First-principles data

rev-vdW-DF2 predicts that a sheet of InGaSe2 (-0.75% biaxial strain in its plane) has a reciprocal of the direction-averaged inverse hole effective mass of 3.967 m_e.
r²SCAN+D3(BJ)-ATM predicts that tetragonal perovskite potassium metaniobate (-2.25% strain along [110], no Poisson relaxation) (remark: doubtful) has a reciprocal of the direction-averaged inverse hole effective mass of 1.461 m_e.
r2SCAN predicts that hexagonal Ba2H3NO6 [P-62m, hexagonal] has a reciprocal of the direction-averaged inverse hole effective mass of 1.405 m_e.
r²SCAN+D3(BJ)-ATM predicts that tetragonal Hf2SnSiO8 [I-4m2, tetragonal] (remark: doubtful) has a reciprocal of the direction-averaged inverse hole effective mass of 3.913 m_e.
r²SCAN+SOC gives orthorhombic LaOH [Fddd, orthorhombic] (at 3 gigapascals) (remark: doubtful) a reciprocal of the direction-averaged inverse hole effective mass of 1.170 m_e.
BLYP predicts that orthorhombic diindium trioxide [Pbcn, orthorhombic] (remark: doubtful) has a reciprocal of the direction-averaged inverse hole effective mass of 2.310 m_e.
r²SCAN+D4 gives Bi2OSCl2 [P-4m2] a reciprocal of the direction-averaged inverse hole effective mass of 0.747 m_e.
GLLB-SC gives ScAl3N4 [C2/m] a reciprocal of the direction-averaged inverse hole effective mass of 0.580 m_e.
mBJ predicts that Ba2PbSn3O9 [P4/mmm] (at 10 GPa) has a reciprocal of the direction-averaged inverse hole effective mass of 2.019 m_e.
PBE+D3 gives PbHg4S5 [Imm2] a reciprocal of the direction-averaged inverse hole effective mass of 1.695 m_e.
PBE gives tetragonal Ba3In2O6 [I4/mmm, tetragonal] a reciprocal of the direction-averaged inverse hole effective mass of 1.039 m_e.
PBE gives tetragonal LuNaSSe [I4_1md, tetragonal] (+1% strain applied along the [110] axis) a reciprocal of the direction-averaged inverse hole effective mass of 0.529 m_e, an energy difference ΔE with respect to the unstrained lattice of 0.595 meV/atom and a stress along the uniaxial loading direction (positive for tension) of 0.826 GPa.
PBE gives WMo3Se2Te6 [Imm2] (+1.5% shear strain between [001] and [100]) (remark: doubtful) a reciprocal of the direction-averaged inverse hole effective mass of 0.739 m_e.
PBE predicts that tetragonal SrPbTi2O6 [P4mm, tetragonal] has a reciprocal of the direction-averaged inverse hole effective mass of 0.506 m_e.
GLLB-SC predicts that TiSi2GeO8 [P-1] (at 4 GPa) has a reciprocal of the direction-averaged inverse hole effective mass of 1.783 m_e.
PBE+D3(BJ) predicts that BiSbSTe2 [R3m] (+2% biaxial strain in the (0001) plane, other dimensions held) has a reciprocal of the direction-averaged inverse hole effective mass of 0.252 m_e, an energy difference ΔE with respect to the unstrained lattice of 7.413 meV/atom and a mean in-plane stress σ_∥ (positive = tensile) of 1.954 GPa.
LDA gives monoclinic ZnSnO2 [P2_1/m, monoclinic] a reciprocal of the direction-averaged inverse hole effective mass of 1.216 m_e.
PBE predicts that Li2TaNbO6 [R3] (-1.6% uniaxial strain along [0001]) has a reciprocal of the direction-averaged inverse hole effective mass of 2.063 m_e, an energy difference ΔE with respect to the unstrained lattice of 1.888 meV/atom and a stress along the uniaxial loading direction (positive for tension) of -3.244 GPa.
PBEsol+D3 gives Cu3In2AlO6 [C2/m] (+4.5% uniaxial strain along [001], other dimensions held) (remark: doubtful) a reciprocal of the direction-averaged inverse hole effective mass of 2.034 m_e.
PBE gives cubic Pb2TiSnO6 [Fm-3m, cubic] (-2% strain applied along the [110] axis) (remark: doubtful) a reciprocal of the direction-averaged inverse hole effective mass of 0.581 m_e.
GLLB-SC predicts that rhombohedral barium metatitanate [R3m, rhombohedral] (remark: doubtful) has a reciprocal of the direction-averaged inverse hole effective mass of 1.432 m_e.
rev-vdW-DF2 gives rhombohedral GeBiSbTe4 [R3m, rhombohedral] ((0001) biaxial strain, ε = -0.5%) (remark: doubtful: the gap is so narrow that the bands may be inverted) a reciprocal of the direction-averaged inverse hole effective mass of 1.134 m_e.
LDA predicts that tetragonal Hf3ZrO8 [P-42m, tetragonal] (-3% strain along [001], no Poisson relaxation) (remark: doubtful) has a reciprocal of the direction-averaged inverse hole effective mass of 1.647 m_e.
PBEsol predicts that trigonal MgZn7S6Se2 [P3m1, trigonal] ((0001) biaxial strain, ε = +3%) has a reciprocal of the direction-averaged inverse hole effective mass of 0.406 m_e, an energy difference ΔE with respect to the unstrained lattice of 14.96 meV/atom and a mean in-plane stress σ_∥ (positive = tensile) of 3.888 GPa.
PBEsol gives YScIn2O6 [P-3m1] (remark: doubtful) a reciprocal of the direction-averaged inverse hole effective mass of 1.305 m_e.
rSCAN gives KNaBr2 [P-3m1] a reciprocal of the direction-averaged inverse hole effective mass of 1.189 m_e.
PBEsol+D3(BJ) gives rhombohedral Mg2SSe [R-3m, rhombohedral] ((11-20) biaxial strain, ε = -1.2%) a reciprocal of the direction-averaged inverse hole effective mass of 0.396 m_e, an energy difference ΔE with respect to the unstrained lattice of 2.595 meV/atom and a mean in-plane stress σ_∥ (positive = tensile) of -1.995 GPa.
PBEsol gives monoclinic InCu7O4 [C2/m, monoclinic] (remark: doubtful: the gap is so narrow that the bands may be inverted) a reciprocal of the direction-averaged inverse hole effective mass of 1.355 m_e.
PBE gives a sheet of BiSb3S3Te3 (+3% biaxial strain in its plane) (remark: doubtful) a reciprocal of the direction-averaged inverse hole effective mass of 0.944 m_e.
PBE gives monoclinic SnPSe3 [P2_1/c, monoclinic] (-3% strain along [100], no Poisson relaxation) a reciprocal of the direction-averaged inverse hole effective mass of 0.745 m_e, an energy difference ΔE with respect to the unstrained lattice of 3.958 meV/atom and a stress along the uniaxial loading direction (positive for tension) of -1.480 GPa.
PBEsol predicts that tetragonal Sr2MnO4 [I4/mmm, tetragonal] (+1% strain applied along the [110] axis) has a reciprocal of the direction-averaged inverse hole effective mass of 1.943 m_e, a maximum atom-resolved spin moment of 2.540 μ_B, an energy difference ΔE with respect to the unstrained lattice of 0.785 meV/atom and a stress along the uniaxial loading direction (positive for tension) of 2.224 GPa. Experiment gives unstrained Sr2MnO4 (K2NiF4 type, I4/mmm) an ordered moment of 2.42 μB (for Mn, along c, neutron diffraction).
PBE predicts that tetragonal NaBiSn2O6 [P4mm, tetragonal] (remark: doubtful) has a reciprocal of the direction-averaged inverse hole effective mass of 1.984 m_e.